{"compound": "hydroxylated low-cristobalite SiO₂(101) with 4.9 non-geminal silanols per nm²", "system": "etch step (*O)3SiF + HF(g) + H2O(g) → (*O)2SiF2 + *OH + H2O(g) (HF breaking the Si-O back bond, with H2O as the proton's relay), 1.63 nm² surface cell", "method": "r²SCAN+rVV10", "net Bader charge on the reacting Si atom at the saddle point [e]": 3.38, "net Bader charge on the reacting F atom at the saddle point [e]": -0.85}
{"compound": "amorphous Si₃N₄ film surface with NH₂ and NH site densities of 4.3 and 4.3 nm⁻², respectively", "system": "reaction [C5HF6O2]* + Hf(NMe2)4 → NMe2* + [C5HF6O2]Hf(NMe2)3 (Hf(NMe2)4 = tetrakis(dimethylamido)hafnium) at a full inhibitor layer of hexafluoroacetylacetone (enol) (bound by Hhfac + NH2* → C5HO2F6* + NH3; 1.7 per nm²), 1.16 nm² supercell", "method": "r²SCAN+rVV10", "remark": "one patch of a glass that a learned potential made; the slab has a lower form", "Bader partial charge on the reacting Si atom in the transition-state structure [e]": 3.11, "Bader partial charge on the reacting O atom in the transition-state structure [e]": -1.37, "Bader partial charge on the reacting Hf atom in the transition-state structure [e]": 2.46, "Bader partial charge on the reacting N atom in the transition-state structure [e]": -1.21}